reaction Ti(N(CH3)2)2Cl2* → Ti(CH3NCH2)(N(CH3)2)Cl2* + H* on Si-terminated C49-TiSi2(021) (axes a < c < b) | r²SCAN+rVV10//rev-vdW-DF2 (remark: the same calculation in rev-vdW-DF2 missed its lab check; the barrier may be too low, as DFT didn't follow the whole path) | forward barrier Ea,fwd, referenced to the adsorbed reactant 0.75 eV | Ea,app (from the gas-phase reactant) -1.14 eV
hydroxylated α-Al2O3(0001) with a bridging OH density of 15.3 nm⁻², band of the symmetric Mo-Cl stretch of Cl bonded to Mo (mixed with the motion of the slab's own bonds; one mode per cell) at the reacting site before the step O-MoCl4* + H2O → O-MoCl3(OH)* + HCl (earlier: MoCl5 binds at O-H and loses Cl as HCl), slab model with a cell area of 1.4 nm² | r²SCAN+rVV10 (remark: less sure, as it couples to atoms that were held) | assigned motion's contribution to the vibrational band 73 %
amorphous-phase Ga2O3, O atom (bonded to 3 Ga at 1.82 to 1.93 Å) (the 2nd highest in coupling of 3 such), defect-free, melt-quenched sample 5 | r²SCAN with semicore states (remark: such values missed their lab check; a learned potential made the glass) | NQCC C_Q for ¹⁷O 5.37 MHz
AlAs (F-43m, cubic), Al-site Fe in the core of the 30° Al-core Shockley partial, Burgers vector 1/6⟨112⟩, line along ⟨110⟩, glide plane (111), core structure: glide set, with its core atoms paired along the line, one defect per 16.1 Å of line | DFT-r2SCAN | nearest-neighbor distance of Fe at the dislocation core, charge state +1 2.37 Å | net atomic charge of Fe at the dislocation core from Löwdin population analysis, charge state +1 0.99 e | Hirshfeld μ(Fe), core site, charge state +1 3.42 Bohr magnetons | distance r from the core center, most stable site, charge state +1 0.6 Å | percentage excess in Voronoi volume, in the pristine core, at its preferred site in charge state +1 0.9 %
Cu (Fm-3m, cubic), periodically ordered alloy containing 1 Pt_Cu per 16 Cu lattice sites, neutral Cu15Pt cell with Im-3m symmetry, [110] tension, lateral contraction and shears free to relax | DFT-r2SCAN | E_strain at tensile strain ε = 1% 0.6 meV/atom | E_strain at tensile strain ε = 2.5% 3.2 meV/atom | E_strain at tensile strain ε = 5% 10.6 meV/atom | E_strain at tensile strain ε = 6.2% 15.2 meV/atom | E_strain at tensile strain ε = 7.5% 19.9 meV/atom | E_strain at tensile strain ε = 8.8% 24.6 meV/atom
amorphous In-Zn oxide (In:Zn = 1:5), O atom (of those within 4 Å) whose 1s level changes most at an O vacancy (charge +2) | LAK on r²SCAN geometries (remark: such values missed their lab check; a learned potential made the glass; some sites aren't minima in HSE06; some sites include a lasting rearrangement of the glass) | ¹⁷O NQCC magnitude abs(C_Q), averaged over the 9 sites where it is bonded to 4 Zn 1.99 MHz
ZB GaAs, substitutional vanadium on the Ga site, charge -1, spin 3/2, about C3v symmetry, nucleus: Ga with 4 As at 2.44 to 2.47 Å, 3.98 Å from the atom with the most spin, mean of 6 alike | PBEsol on HSE06 geometries (remark: the isotropic part lacks core polarization) | ⁶⁹Ga isotropic hyperfine coupling 48.7 MHz | b(⁶⁹Ga) (axial hf term, A∥ = a + 2b) 0.54 MHz
O interstitial near SiO2 on polar-face 4H-SiC, 5.0 Å into the amorphous SiO2 from interface 2, the C face, (000-1), of 4H-SiC against SiO2, bonded to 2 Si at charge 0, bonded to 2 Si at charge -2, Fermi level at the VBM of 4H-SiC, against O2 molecules | HISS (remark: one site in one model; not checked against measurements) | E_form(q = 0) 1.29 eV